Computed values

[DD-PBE0 on HSE06 geometries] hexagonal La2O3 in P-3m1, F on O's site next to Ge on La's site, charge +1, spin 1/2, on the O site with 6 La at a mean 2.73 Å, about Cs symmetry, nucleus: La with 7 O at 2.36 to 2.78 Å, 3.92 Å from the atom with the most spin, mean of 2 alike (remark: this charge is never the stable one; the isotropic part lacks core polarization): isotropic ¹³⁹La hyperfine coupling a = 9.55 MHz, axial ¹³⁹La hyperfine coupling b (A∥ = a + 2b) = 1.37 MHz